We ran PBE+U on BaSrTi2O6 [Fm-3m] (remark: doubtful: the cell and its end members may not have kept one structure) and found that its energy of mixing from SrTiO3 and BaTiO3 in the I4/mcm structure is 8.250 meV/atom.